{"compound": "PbFCl-type NdOCl(103)", "system": "Cl termination above NdO, from the bulk band edges", "method": "HSE06", "remark": "4f levels left out", "VBM depth below vacuum [eV]": 7.2}
{"compound": "C11H10O3", "space_group": "P21", "system": "Cl_O, site 2a at 0.13 0.5 0.02", "method": "r2SCAN+rVV10 with HSE06 band edges", "ZPL (e⁻ capture at q = +1) [eV]": 2.25, "reorganization energy for electron capture by the q = +1 defect [eV]": 0.25, "average phonon energy ⟨ħω⟩ for electron trapping at a defect of charge +1 [meV]": 106, "configuration-coordinate crossing-point barrier for electron capture by the +1 charge state [eV]": 3.94, "emission peak energy for radiative electron capture in charge state +1 [eV]": 2.00, "FWHM at room temperature of the luminescence from electron capture by a centre of charge +1 [eV]": 0.39}
{"compound": "HfZrO4 (hafnium zirconium oxide)", "space_group": "Pc", "system": "Sc_Hf–Y_Zr complex, an ordered alloy", "method": "PBE0", "E_bind (energy released on pairing) for (Sc_Hf–Y_Zr)^{0} from Sc_Hf^{0} + Y_Zr^{0} [eV]": 0.70, "E_bind (energy released on pairing) for (Sc_Hf–Y_Zr)^{-2} from Sc_Hf^{-1} + Y_Zr^{-1} [eV]": -0.12}
{"compound": "tetragonal CsHF2(101)", "system": "half a plane of Cs termination above F", "method": "r²SCAN", "direction-averaged surface stress (tensile positive) [N/m]": 0.1}
{"compound": "K(H2SO4)(HSO4)", "space_group": "P21/c", "system": "(001) surface, ending in H over O (out of KO2), half a plane of S2O2, 2 O, H, O, H, O, O, S, KO (out of KO2) and H, from the bulk band edges", "method": "r²SCAN", "VBM depth below vacuum [eV]": 7.4}
{"compound": "shandite-type In2Rh3S2(0001)", "system": "S termination above Rh3In", "method": "r²SCAN", "work function φ [eV]": 5.5}
{"compound": "ZnSc2O4", "space_group": "Fd-3m", "system": "Zr on Sc's site, in the growth that favours it most", "method": "r2SCAN with HSE06 band edges", "remark": "further charges may be stable", "defect formation energy at mid-gap [eV]": -0.49}
{"compound": "2H-MoS2", "space_group": "P63/mmc", "system": "Ti_Mo–V_Mo complex", "method": "r²SCAN", "(-2/-1) CTL above the VBM [eV]": 0.36}
{"compound": "MgNa2Si5O12", "space_group": "P2/c", "system": "Tb_Na, site 2f at 0.5 0.46 0.25", "method": "r2SCAN with HSE06 band edges", "remark": "further charges may be stable", "full width at half maximum of the emission band at room temperature for hole capture at charge 0 [eV]": 1.06}
{"compound": "Sr3WO6 (strontium tungsten oxide)", "space_group": "P21/c", "system": "Ho_Sr, site 2a at 0 0 0, in the growth that favours it most", "method": "r2SCAN with HSE06 band edges", "remark": "further charges may be stable", "defect formation energy at mid-gap [eV]": -1.12}
{"compound": "MgInAlF6 (magnesium indium aluminum fluoride)", "space_group": "P312", "system": "(2-1-14) slab, MgInAlF6 termination above MgInAlF6, from the bulk band edges", "method": "HSE06", "VBM depth below vacuum [eV]": 7.1}
{"compound": "CuZn2InSe4", "space_group": "I-42m", "system": "Zn on In's site", "method": "r2SCAN with HSE06 band edges", "remark": "further charges may be stable", "number of unpaired electrons (q = 0)": 1, "number of unpaired electrons (q = -1)": 0.00}